First-principles data

Task: estimate the r²SCAN+rVV10 result for SiH3(NMe2) adsorbed on bare monoclinic HfO2(001) (molecularly adsorbed at 0.95 per nm²) (remark: the surface is metastable, as it has a lower form; at best metastable, as a reacted form is lower in r2SCAN+rVV10; a bond of the surface opens).
Answer: closest bonding distance of adsorbate Si to surface Hf 2.94 Å, closest bonding distance of adsorbate H to surface Hf 2.01 Å, closest bonding distance of adsorbate Si to surface O 1.67 Å, largest change in silicon-hydrogen bond length on adsorption 0.136 Å and largest change in silicon-nitrogen bond length on adsorption -0.029 Å